Relaxed structures from a DFT study of these cases:
- an O vacancy with added 2 H near the interface of amorphous Al2O3 on ZnO(11-20)
- an O vacancy near the interface of amorphous Al2O3 on ZnO(11-20)

They can include metastable forms and reference structures, such as a clean host or a free molecule. Learned potentials proposed many of the starting structures, and made any amorphous part.

A periodic cell (Al50H2O138Zn64, charge +4), relaxed in HSE06:
254
Lattice="11.2082 0 0 0 10.4233 0 0 0 24.4161" pbc="T T T"
Zn 7.563 2.718 0.242
O 9.661 1.828 0.522
O 3.919 7.189 0.497
O 7.59 4.642 0.616
Zn 3.832 5.19 0.591
O 7.576 10.079 0.6
Zn 9.562 10.282 0.577
Zn 1.867 2.664 0.739
O 1.859 4.656 0.707
O 2.01 9.871 0.712
O 3.791 2.136 0.825
O 9.475 7.331 0.833
Zn 1.99 7.959 0.758
Zn 7.638 7.975 0.845
Zn 3.748 0.13 0.944
Zn 9.322 5.307 0.964
O 6.729 2.112 2.175
Zn 10.356 2.554 2.234
O 4.745 4.671 2.245
Zn 6.66 5.201 2.195
Zn 4.831 7.815 2.24
Zn 1.052 0.007 2.289
Zn 6.725 0.161 2.303
O 1.045 1.995 2.328
O 6.679 7.197 2.331
O 4.882 9.812 2.311
O 10.401 9.816 2.307
Zn 4.886 2.708 2.387
O 10.421 4.55 2.363
Zn 1.05 5.255 2.446
O 1.124 7.21 2.395
Zn 10.488 7.861 2.427
Zn 7.627 2.633 3.837
O 3.908 1.974 3.93
O 9.486 1.975 3.907
Zn 2.027 2.578 3.937
O 7.598 4.601 3.881
Zn 3.887 5.228 3.925
O 3.905 7.206 3.88
Zn 7.631 7.803 3.918
O 2.03 9.815 3.932
O 7.634 9.791 3.862
Zn 3.904 10.412 3.926
Zn 9.495 10.421 3.932
O 2.033 4.558 3.976
Zn 9.47 5.177 3.988
O 9.497 7.162 3.984
Zn 2.048 7.842 3.989
O 6.716 1.96 5.505
Zn 4.841 2.581 5.545
Zn 10.436 2.567 5.52
O 4.82 4.558 5.546
Zn 6.691 5.165 5.507
O 6.692 7.144 5.525
Zn 4.836 7.783 5.508
O 4.851 9.762 5.522
Zn 1.089 10.394 5.542
Zn 6.71 10.406 5.466
O 1.097 1.947 5.571
O 10.437 4.546 5.591
Zn 1.101 5.164 5.593
O 1.104 7.147 5.592
Zn 10.447 7.774 5.575
O 10.438 9.753 5.554
Zn 7.67 2.558 7.103
O 7.646 4.529 7.142
Zn 7.646 7.757 7.068
O 7.678 9.729 7.078
Zn 3.874 10.375 7.091
O 3.912 1.928 7.179
O 9.53 1.916 7.185
Zn 2.04 2.548 7.17
O 2.042 4.521 7.219
Zn 9.518 5.141 7.207
Zn 3.907 5.15 7.174
O 3.934 7.129 7.158
O 9.509 7.135 7.239
Zn 2.078 7.755 7.164
O 2.018 9.734 7.176
Zn 9.541 10.364 7.176
Zn 6.671 10.407 8.567
Zn 6.693 5.079 8.741
Zn 10.565 7.755 8.74
O 4.853 9.733 8.677
O 6.75 1.922 8.789
Zn 4.865 2.52 8.768
Zn 10.468 2.521 8.776
O 4.83 4.49 8.831
O 10.458 4.498 8.847
Zn 1.133 5.094 8.841
O 1.16 7.084 8.82
O 6.715 7.075 8.756
Zn 4.856 7.762 8.759
Zn 1.138 10.359 8.795
O 1.137 1.912 8.853
O 10.459 9.722 8.855
Zn 7.993 7.671 9.96
O 7.721 9.6 10.164
Zn 4.017 10.339 10.343
Zn 2.135 2.522 10.408
Zn 7.662 2.491 10.405
O 7.636 4.51 10.384
O 3.91 7.019 10.361
Zn 2.082 7.725 10.368
O 2.126 9.691 10.402
O 4.009 1.899 10.468
O 9.54 1.88 10.461
O 2.05 4.506 10.515
Zn 9.543 5.03 10.48
Zn 3.946 5.056 10.463
O 9.687 7.056 10.473
Zn 9.589 10.349 10.492
H 6.915 9.57 10.732
O 5.35 9.35 11.451
Zn 10.617 2.4 11.992
Zn 4.518 7.798 11.996
Zn 10.543 7.75 12.047
O 6.704 1.624 12.102
O 1.302 1.813 12.107
Zn 4.869 2.45 12.135
O 10.495 4.374 12.113
O 10.532 9.713 12.133
Zn 1.274 10.268 12.066
O 4.985 4.546 12.221
Zn 6.947 4.961 12.159
Zn 1.128 5.1 12.175
O 1.224 7.171 12.234
Zn 6.381 10.174 12.761
O 8.075 3.772 13.09
O 8.478 6.176 13.087
O 2.777 9.38 13.237
O 7.973 9.193 13.251
Al 7.737 2.171 13.435
O 2.44 4.223 13.428
O 3.737 6.783 13.441
O 9.327 1.377 13.474
O 3.666 1.61 13.509
Al 2.12 2.471 13.637
Al 2.246 7.746 13.583
Al 9.532 4.701 13.656
Al 4.013 5.015 13.713
Al 9.633 9.948 13.808
Al 8.266 7.624 13.992
O 9.988 8.087 14.226
Al 3.725 0.04 14.276
O 0.541 2.844 14.342
O 0.075 5.527 14.361
O 5.409 9.932 14.568
O 11.156 0.172 14.652
O 6.749 1.84 14.849
Al 10.4 1.881 14.878
O 4.909 4.224 15
O 9.519 3.631 15.14
O 1.341 8.079 15.116
Al 11.081 7.056 15.152
H 5.044 7.986 15.188
Al 1.251 4.318 15.277
Al 6.833 0.163 15.5
O 7.586 7.24 15.554
O 8.591 10.247 15.555
O 2.652 0.166 15.741
O 2.716 5.465 15.715
O 2.458 2.888 15.81
Al 1.029 9.793 15.77
Al 6.111 3.132 15.939
O 4.913 7.362 15.912
O 6.961 4.701 16.435
Al 3.674 4.058 16.456
O 10.193 1.747 16.642
Al 6.239 6.293 16.579
O 10.3 6.706 16.672
Al 10.069 3.514 16.812
O 4.674 2.575 16.896
O 0.397 4.394 16.9
Al 3.401 6.689 16.866
Al 8.695 7.353 16.943
Al 3.146 1.533 16.962
Al 9.498 0.094 17.129
O 11.168 9.671 17.213
O 6.348 10.333 17.16
O 7.258 2.471 17.317
O 4.691 5.497 17.468
O 1.809 6.83 17.739
O 8.831 8.826 17.867
Al 5.04 9.362 17.946
Al 7.525 4.073 17.976
Al 0.269 5.939 18.023
O 7.248 6.883 17.988
O 3.947 0.239 18.061
O 9.252 4.395 18.14
O 3.967 7.971 18.137
Al 7.04 1.13 18.387
O 1.999 1.541 18.396
O 2.966 3.98 18.364
O 8.714 0.707 18.663
Al 11.147 8.994 18.891
Al 1.396 3.095 19.024
Al 4.559 4.488 18.988
Al 7.59 8.312 19.049
O 10.7 7.264 19.142
Al 2.51 7.713 19.108
O 6.287 4.078 19.226
O 1.701 9.24 19.277
Al 2.753 0.241 19.358
O 10.921 2.474 19.396
O 0.586 4.792 19.433
O 6.126 9.255 19.358
Al 10.026 3.992 19.787
O 6.319 1.503 20.038
Al 9.741 1.298 20.085
O 8.644 2.831 20.191
O 10.463 9.984 20.163
O 2.262 6.744 20.471
Al 7.012 3.152 20.642
O 4.116 4.828 20.649
O 8.169 7.796 20.573
Al 2.243 4.927 20.716
Al 9.795 7.001 20.711
O 3.9 10.361 20.744
Al 5.697 10.383 20.693
O 1.963 3.103 20.754
O 9.532 5.262 20.919
O 11.059 7.728 21.744
O 6.839 4.484 21.78
O 1.396 0.257 21.929
O 10.126 1.206 21.916
O 6.707 9.699 21.932
Al 10.897 9.973 21.944
Al 5.226 5.153 22.036
Al 1.691 2.062 22.136
O 5.431 6.911 22.112
Al 1.591 7.189 22.151
Al 7.1 7.819 22.191
O 1.758 5.36 22.338
Al 3.1 10.17 22.435
Al 8.672 4.991 22.561
O 2.91 8.34 22.558
O 3.292 1.625 22.736
O 8.524 6.841 22.773
O 8.743 3.29 22.951
Al 10.113 2.326 23.303
O 0.668 2.833 23.383
O 4.566 4.217 23.405
Al 4.569 7.966 23.423
O 10.194 9.291 23.432
O 6.125 1.613 23.601
O 10.279 5.316 23.601
Al 10.228 7.445 23.578
O 4.532 9.848 23.577
Al 4.563 2.447 23.663
Al 6.369 10.197 23.667
Al 0.814 5.141 23.773
O 6.373 8.248 23.843
O 0.843 7.035 23.901

A periodic cell (Al50H2O138Zn64, charge +3, net moment 1 μB), relaxed in HSE06:
254
Lattice="11.2082 0 0 0 10.4233 0 0 0 24.4161" pbc="T T T"
Zn 7.574 2.73 0.249
O 9.662 1.829 0.525
O 3.933 7.199 0.494
O 7.593 4.649 0.634
Zn 3.84 5.2 0.599
O 7.58 10.088 0.604
Zn 9.566 10.283 0.58
Zn 1.87 2.675 0.739
O 1.866 4.669 0.699
O 2.018 9.876 0.726
O 3.796 2.143 0.828
O 9.48 7.341 0.823
Zn 2.002 7.967 0.763
Zn 7.641 7.979 0.843
Zn 3.755 0.138 0.953
Zn 9.329 5.315 0.952
O 6.729 2.109 2.177
Zn 10.356 2.552 2.238
Zn 6.662 5.202 2.209
Zn 4.836 7.817 2.249
Zn 1.054 0.007 2.3
Zn 6.729 0.159 2.312
O 1.047 1.997 2.324
O 4.747 4.671 2.251
O 6.684 7.2 2.33
O 4.884 9.812 2.318
O 10.402 9.815 2.311
Zn 4.889 2.707 2.395
O 10.423 4.549 2.352
Zn 1.051 5.254 2.444
O 1.129 7.208 2.393
Zn 10.491 7.859 2.424
Zn 7.624 2.62 3.847
O 3.905 1.961 3.927
O 9.483 1.963 3.901
Zn 2.025 2.567 3.941
O 7.597 4.59 3.885
Zn 3.884 5.22 3.933
O 3.908 7.197 3.88
Zn 7.63 7.79 3.934
O 2.028 9.805 3.938
O 7.631 9.778 3.867
Zn 3.903 10.399 3.941
Zn 9.492 10.408 3.942
O 2.031 4.549 3.97
Zn 9.47 5.165 3.985
O 9.498 7.148 3.969
Zn 2.05 7.831 3.998
O 6.708 1.93 5.497
Zn 10.428 2.54 5.525
O 4.816 4.534 5.542
Zn 6.689 5.148 5.515
O 6.693 7.127 5.537
Zn 4.834 7.76 5.524
O 4.841 9.739 5.533
Zn 6.706 10.373 5.485
O 1.091 1.925 5.561
Zn 4.837 2.554 5.552
O 10.433 4.519 5.58
Zn 1.093 5.144 5.593
O 1.102 7.126 5.587
Zn 10.444 7.752 5.571
O 10.43 9.733 5.557
Zn 1.083 10.371 5.556
Zn 7.656 2.506 7.11
O 7.641 4.48 7.128
O 3.909 7.09 7.149
Zn 7.65 7.713 7.114
O 7.668 9.689 7.086
Zn 3.864 10.336 7.118
O 3.899 1.892 7.169
O 9.52 1.875 7.171
Zn 2.028 2.517 7.172
O 2.026 4.493 7.214
Zn 3.895 5.111 7.174
Zn 9.511 5.102 7.207
O 9.515 7.09 7.201
Zn 2.05 7.721 7.189
O 2.004 9.701 7.181
Zn 9.531 10.321 7.197
Zn 6.662 10.317 8.602
Zn 6.681 5.031 8.724
O 6.694 7.02 8.744
O 4.829 9.677 8.698
O 6.733 1.846 8.773
O 1.124 1.866 8.832
Zn 4.851 2.455 8.776
Zn 10.45 2.458 8.78
O 4.816 4.431 8.815
O 10.447 4.436 8.836
Zn 1.107 5.073 8.838
O 1.14 7.061 8.843
Zn 4.837 7.705 8.755
Zn 10.508 7.71 8.754
Zn 1.116 10.308 8.812
O 10.438 9.683 8.871
Zn 7.796 7.522 10.195
O 7.677 9.512 10.205
O 7.636 4.422 10.346
O 9.521 1.783 10.438
Zn 7.647 2.416 10.388
Zn 2.125 2.468 10.385
Zn 3.91 5.02 10.433
O 3.916 6.986 10.374
O 9.617 6.998 10.392
Zn 2.094 7.7 10.402
O 2.09 9.665 10.419
Zn 3.996 10.247 10.404
O 3.991 1.828 10.458
O 2.026 4.457 10.495
Zn 9.53 4.989 10.47
Zn 9.553 10.233 10.542
H 6.86 9.53 10.77
O 5.355 9.349 11.509
Zn 4.941 7.542 11.926
Zn 10.572 2.361 11.961
Zn 6.802 5.059 12.002
O 6.747 1.738 12.129
O 1.252 1.784 12.073
Zn 4.851 2.418 12.116
O 10.515 4.327 12.102
Zn 10.45 7.592 12.053
Zn 1.22 10.213 12.095
O 4.886 4.459 12.181
Zn 1.136 5.101 12.157
O 1.226 7.156 12.235
O 10.498 9.595 12.209
Zn 6.41 10.245 12.767
O 9.084 6.44 13.087
O 7.994 4.088 13.158
O 8.001 9.248 13.268
O 2.739 9.428 13.256
O 9.317 1.504 13.45
Al 7.756 2.413 13.444
O 2.423 4.241 13.432
O 3.618 1.654 13.491
Al 2.07 2.489 13.546
O 3.803 6.797 13.459
Al 2.288 7.765 13.547
Al 9.642 4.797 13.657
Al 4.008 5 13.687
Al 9.61 10.002 13.88
Al 8.324 7.693 14.006
Al 3.717 0.084 14.263
O 0.567 2.877 14.363
O 0.129 5.565 14.404
O 5.427 10.13 14.538
O 11.158 0.257 14.638
O 9.888 8.29 14.684
O 6.767 2.005 14.838
Al 10.399 1.945 14.877
H 4.721 7.376 14.894
O 4.898 4.289 15.021
O 9.535 3.682 15.12
O 1.353 8.108 15.092
Al 11.081 7.099 15.203
Al 1.278 4.335 15.305
O 8.572 0.015 15.55
Al 6.82 0.326 15.484
O 7.538 7.174 15.468
O 2.653 0.209 15.744
O 2.705 5.49 15.747
Al 1.031 9.828 15.731
O 2.458 2.937 15.897
O 4.837 7.365 15.861
Al 6.099 3.21 15.961
Al 3.672 4.108 16.488
O 6.955 4.74 16.466
Al 6.214 6.327 16.544
O 10.211 1.812 16.65
O 10.292 6.663 16.717
Al 10.073 3.572 16.805
Al 8.701 7.425 16.817
O 4.68 2.642 16.944
O 0.414 4.409 16.933
Al 3.396 6.714 16.873
Al 3.144 1.573 16.962
Al 9.511 0.157 17.114
O 6.353 10.397 17.137
O 11.194 9.732 17.206
O 7.26 2.505 17.334
O 4.686 5.52 17.501
O 1.81 6.873 17.751
O 8.843 8.877 17.786
O 7.235 6.978 17.91
Al 5.06 9.405 17.905
Al 7.53 4.104 17.987
Al 0.268 5.968 18.035
O 3.963 0.276 18.056
O 3.995 8.006 18.121
O 9.253 4.407 18.157
Al 7.049 1.153 18.387
O 2.019 1.578 18.417
O 2.951 4.048 18.448
O 8.724 0.73 18.672
Al 11.179 9.039 18.873
Al 1.393 3.125 19.031
Al 4.574 4.511 19.011
Al 7.621 8.358 18.991
O 10.725 7.32 19.149
Al 2.538 7.747 19.105
O 6.307 4.119 19.25
O 1.728 9.273 19.285
O 6.156 9.309 19.325
Al 2.778 0.275 19.353
O 10.932 2.494 19.422
O 0.574 4.825 19.454
Al 10.036 4.014 19.792
O 6.33 1.535 20.045
Al 9.751 1.318 20.093
O 8.661 2.85 20.223
O 10.483 10.009 20.161
O 2.299 6.767 20.465
O 8.175 7.83 20.533
Al 7.025 3.175 20.648
O 4.144 4.834 20.681
Al 2.268 4.941 20.694
Al 9.805 7.04 20.692
O 3.919 10.383 20.744
Al 5.713 10.405 20.675
O 1.962 3.123 20.768
O 9.532 5.298 20.908
O 11.072 7.751 21.744
O 6.862 4.5 21.8
O 1.407 0.271 21.944
O 10.127 1.21 21.928
O 6.711 9.718 21.924
Al 10.91 9.982 21.943
Al 1.701 2.077 22.14
Al 5.247 5.167 22.054
O 5.445 6.927 22.109
Al 1.61 7.207 22.137
Al 7.11 7.844 22.167
O 1.769 5.38 22.322
Al 3.117 10.188 22.431
Al 8.687 5.017 22.542
O 2.928 8.358 22.555
O 3.305 1.643 22.738
O 8.532 6.87 22.751
O 8.774 3.326 22.972
Al 10.123 2.331 23.309
O 0.676 2.84 23.391
O 4.589 4.229 23.424
Al 4.582 7.982 23.421
O 10.204 9.302 23.434
O 6.139 1.627 23.605
O 10.293 5.358 23.589
Al 10.242 7.456 23.568
O 4.542 9.865 23.584
Al 4.575 2.459 23.67
Al 6.379 10.21 23.666
Al 0.83 5.168 23.762
O 6.387 8.265 23.832
O 0.865 7.055 23.894

A periodic cell (Al50H2O138Zn64, charge +2), relaxed in HSE06:
254
Lattice="11.2082 0 0 0 10.4233 0 0 0 24.4161" pbc="T T T"
Zn 7.523 2.716 0.243
O 9.653 1.799 0.535
O 3.903 7.183 0.495
Zn 3.808 5.178 0.587
O 7.531 10.073 0.59
Zn 9.526 10.258 0.575
Zn 1.832 2.644 0.743
O 1.831 4.644 0.734
O 7.538 4.619 0.678
O 3.759 2.12 0.809
O 9.437 7.322 0.824
Zn 1.966 7.947 0.782
Zn 7.597 7.965 0.829
O 1.976 9.849 0.786
Zn 3.718 0.11 0.929
Zn 9.277 5.292 0.938
O 6.691 2.103 2.187
Zn 10.323 2.554 2.241
Zn 6.615 5.21 2.235
Zn 1.011 0.008 2.337
Zn 6.692 0.152 2.306
O 1.016 2 2.35
O 4.699 4.669 2.26
O 6.648 7.213 2.341
Zn 4.795 7.824 2.252
O 4.84 9.818 2.332
O 10.355 9.811 2.321
Zn 4.847 2.7 2.383
O 10.379 4.553 2.357
O 1.091 7.206 2.422
Zn 10.45 7.854 2.421
Zn 1.011 5.25 2.464
Zn 7.588 2.639 3.849
Zn 9.453 0.006 3.949
O 3.877 1.983 3.939
O 9.453 1.985 3.914
O 7.557 4.612 3.909
Zn 3.849 5.238 3.943
O 3.878 7.219 3.9
Zn 7.592 7.819 3.946
O 7.585 9.808 3.895
Zn 1.995 2.586 3.963
O 1.995 4.569 3.998
Zn 9.433 5.187 3.99
O 9.46 7.172 3.982
Zn 2.015 7.852 4.017
O 1.997 9.825 3.974
Zn 3.876 10.419 3.965
O 6.683 1.973 5.509
Zn 10.404 2.578 5.535
Zn 6.657 5.194 5.538
Zn 4.802 7.803 5.544
Zn 6.677 10.416 5.531
O 1.07 1.965 5.596
Zn 4.81 2.594 5.563
O 4.783 4.578 5.562
O 10.401 4.559 5.588
Zn 1.062 5.184 5.62
O 1.073 7.168 5.617
O 6.663 7.175 5.563
Zn 10.411 7.793 5.582
O 4.809 9.782 5.579
O 10.399 9.776 5.568
Zn 1.061 10.408 5.591
Zn 7.629 2.564 7.124
Zn 7.615 7.782 7.145
O 3.892 1.946 7.192
O 9.498 1.935 7.186
Zn 2.018 2.567 7.21
O 2.004 4.546 7.236
O 7.606 4.544 7.155
Zn 3.869 5.174 7.198
Zn 9.481 5.159 7.217
O 9.479 7.146 7.208
O 3.885 7.157 7.183
Zn 2.017 7.779 7.223
O 2.008 9.76 7.207
O 7.613 9.76 7.157
Zn 3.877 10.388 7.196
Zn 9.486 10.379 7.202
O 6.72 1.931 8.781
Zn 10.449 2.53 8.79
Zn 4.843 2.556 8.793
O 4.791 4.54 8.849
O 10.421 4.51 8.842
Zn 6.661 5.14 8.753
O 6.672 7.126 8.79
Zn 4.804 7.772 8.796
Zn 10.472 7.758 8.774
O 10.425 9.736 8.838
O 4.815 9.75 8.835
Zn 1.084 10.383 8.819
Zn 6.68 10.38 8.762
O 1.12 1.941 8.873
Zn 1.088 5.127 8.87
O 1.111 7.116 8.869
Zn 7.75 7.744 10.235
O 3.963 1.924 10.438
O 9.552 1.867 10.449
Zn 7.688 2.543 10.357
O 7.603 4.531 10.369
O 3.898 7.127 10.442
O 9.542 7.074 10.394
O 1.999 9.726 10.429
O 7.657 9.67 10.354
Zn 3.868 10.361 10.443
Zn 2.089 2.529 10.486
O 2.006 4.525 10.521
Zn 3.879 5.136 10.48
Zn 9.498 5.073 10.478
Zn 2.032 7.76 10.458
Zn 9.537 10.306 10.496
O 6.753 1.799 12.007
Zn 10.618 2.397 12.007
Zn 6.77 5.141 12.042
H 6.454 6.97 11.954
Zn 6.767 10.2 11.996
Zn 4.855 2.519 12.085
O 10.45 4.362 12.103
Zn 10.39 7.607 12.072
Zn 4.838 7.693 12.052
O 4.876 9.709 12.09
Zn 1.096 10.263 12.129
O 1.287 1.808 12.177
O 4.851 4.544 12.189
Zn 1.098 5.081 12.209
O 1.137 7.143 12.231
O 10.396 9.615 12.189
O 8.972 6.446 13.083
O 7.904 4.089 13.183
O 2.538 9.398 13.207
O 7.878 9.308 13.349
O 9.263 1.525 13.429
O 3.718 1.623 13.421
Al 7.692 2.395 13.399
O 2.392 4.235 13.48
O 3.707 6.822 13.455
Al 2.189 7.74 13.571
Al 3.968 10.328 13.597
Al 9.56 4.809 13.652
Al 3.955 5.056 13.719
Al 2.154 2.42 13.811
Al 9.561 10.022 13.872
Al 8.264 7.723 14.018
O 0.516 2.906 14.357
O 0.092 5.601 14.376
O 11.096 0.269 14.592
O 9.853 8.291 14.622
O 5.329 9.838 14.71
O 6.662 1.893 14.751
Al 10.363 1.955 14.85
O 4.879 4.269 14.982
O 9.481 3.705 15.108
O 1.29 8.113 15.104
Al 1.271 4.394 15.236
Al 11.037 7.122 15.197
H 5.175 8.966 15.176
Al 6.84 0.229 15.41
O 8.593 0.017 15.54
O 7.521 7.222 15.505
O 2.519 0.305 15.613
O 2.482 2.943 15.733
Al 1.014 9.867 15.675
O 2.746 5.548 15.755
Al 6.067 3.174 15.9
O 4.967 7.767 16.297
O 6.901 4.762 16.41
Al 3.659 4.102 16.46
O 10.205 1.831 16.624
Al 6.196 6.399 16.59
O 10.272 6.647 16.703
Al 3.17 1.457 16.817
Al 10.074 3.585 16.765
O 4.646 2.598 16.884
O 0.417 4.417 16.877
Al 8.698 7.399 16.852
Al 3.436 6.774 16.974
Al 9.516 0.181 17.09
O 6.376 10.337 17.071
O 11.161 9.743 17.173
O 7.231 2.501 17.26
O 4.693 5.507 17.464
O 1.769 6.865 17.748
Al 5.039 9.119 17.703
O 3.934 0.045 17.844
O 8.871 8.852 17.821
Al 7.497 4.112 17.91
Al 0.262 5.936 18.007
O 7.317 6.885 17.961
O 9.231 4.364 18.133
Al 7.01 1.104 18.278
O 2.119 1.552 18.36
O 2.939 4.033 18.384
O 3.93 7.875 18.444
O 8.702 0.743 18.625
Al 11.087 9.026 18.828
Al 1.418 3.061 19.003
Al 4.545 4.514 18.979
Al 7.624 8.321 19
O 10.705 7.284 19.141
Al 2.817 0.149 19.186
O 6.28 4.09 19.197
Al 2.396 7.699 19.178
O 6.137 9.225 19.223
O 1.63 9.258 19.286
O 10.936 2.433 19.398
O 0.548 4.767 19.417
Al 10.028 3.964 19.758
O 6.303 1.478 19.955
Al 9.72 1.287 20.07
O 8.655 2.815 20.235
O 10.408 9.966 20.168
O 2.148 6.701 20.512
Al 5.679 10.323 20.548
Al 6.99 3.119 20.565
O 8.165 7.797 20.553
O 4.097 4.815 20.655
Al 2.214 4.899 20.726
Al 9.793 6.993 20.669
O 3.884 10.34 20.659
O 1.93 3.092 20.76
O 9.518 5.251 20.892
O 6.82 4.421 21.756
O 11.014 7.68 21.775
O 10.106 1.198 21.926
O 6.632 9.677 21.871
Al 10.866 9.965 21.942
O 1.364 0.227 21.983
Al 5.216 5.116 22.027
Al 1.669 2.031 22.127
O 5.415 6.873 22.116
Al 1.56 7.158 22.176
Al 7.071 7.803 22.15
O 1.766 5.322 22.38
Al 3.099 10.153 22.352
Al 8.653 4.973 22.504
O 2.894 8.319 22.535
O 3.29 1.607 22.692
O 8.461 6.801 22.77
O 8.744 3.307 23.015
Al 10.1 2.306 23.316
O 0.659 2.804 23.398
O 4.557 4.198 23.414
Al 4.544 7.951 23.404
O 10.146 9.27 23.425
O 6.105 1.6 23.605
Al 4.538 2.425 23.646
O 10.264 5.332 23.592
Al 10.192 7.416 23.559
O 4.493 9.837 23.562
Al 6.334 10.186 23.623
Al 0.796 5.133 23.794
O 6.351 8.254 23.811
O 0.829 7.026 23.923
